Calculated properties

We ran r2SCAN+rVV10 with HSE06 band edges on a film of P4/nmm Bi2OS2(001) on P4/nmm SrTiN2(001) and found that its valence band offset (film relative to the substrate) is -0.45 eV and its conduction band offset (film relative to the substrate) is -1.70 eV. When a film of Pnma Sr3GeO(010) on F-43m SiC(100) is calculated with r2SCAN+rVV10 with HSE06 band edges, the valence band offset (film relative to the substrate) is 1.36 eV and the conduction band offset (film relative to the substrate) is -0.21 eV. We ran r2SCAN+rVV10 with HSE06 band edges on a film of P6_3mc CdS(0001)A on Fm-3m PbS(111) and found that its valence band offset (film relative to the substrate) is -1.58 eV and its conduction band offset (film relative to the substrate) is 0.31 eV. We ran r2SCAN+rVV10 with HSE06 band edges on a film of Fd-3m Bi2Sn2O7(110) on P4_2/mnm MgH2(100) and found that its valence band offset (film relative to the substrate) is -0.20 eV and its conduction band offset (film relative to the substrate) is -1.69 eV.